| crystal | system | functional | remark | standard Gibbs free energy change at 25 °C [kJ mol⁻¹] |
|---|---|---|---|---|
| aqueous conversion of [In(C2H4NO2)(H2O)4]²⁺ (octahedral, singlet, ligand bound by 1 O on N and 1 carbonyl O, protonated at amide N) to [In(C2H4NO2)(H2O)5]²⁺ (pentagonal bipyramidal, singlet, ligand bound by 1 O on N and 1 carbonyl O, protonated at amide N) | balanced by liquid water; ligand, in any protonation state: acetohydroxamate | r2SCAN-D4/SMD//B3LYP-D4 with no outer waters | not checked against measurements | 4.8 |
| aqueous conversion of [RuF5(OH)]³⁻ (octahedral, doublet) to [RuF5(OH)]³⁻ (octahedral, quartet) | - | r2SCAN-D4/SMD//B3LYP-D4 with no outer waters | not checked against measurements | 61.2 |
| aqueous conversion of [La(HO2)2(H2O)5]⁺ (distorted tricapped trigonal prismatic, singlet, ligand bound by 2 O and 2 OH, protonated at coordinated O ×2) to [La(HO2)2(H2O)4]⁺ (dodecahedral, singlet, ligand bound by 2 O and 2 OH, protonated at coordinated O ×2) | balanced by liquid water; ligand, in any protonation state: peroxide | ωB97M-V/SMD//B3LYP-D4 with no outer waters | not checked against measurements | -5.4 |
| the aqueous conversion of [Co(C2H3O2)(H2O)5]²⁺ (octahedral, singlet, ligand bound by 1 carboxyl O) to [Co(C2H4O2)(OH)(H2O)4]²⁺ (octahedral, quintet, ligand bound by 1 carboxyl O, protonated at carboxyl O) | balanced by liquid water; ligand, in any protonation state: acetate | LC-ωPBE-D3(BJ)/SMD//B3LYP-D4 with no outer waters | not checked against measurements | 35.7 |